Calculated properties

According to r²SCAN, a (100)-oriented surface of Ca3Hf2O7 (Cmc2_1) has a semilocal ionisation energy of 4.98 eV and a semilocal electron affinity of -0.06 eV.